Calculated properties

r2SCAN+rVV10 run on HgAg2SiSe4 (Pc), (230) surface finished: surface energy γ = 0.36 J/m^2
r²SCAN run on Al6Sr5O14 (Cmc2_1), (001) surface (remark: may be polar) finished: surface energy γ = 1.25 J/m^2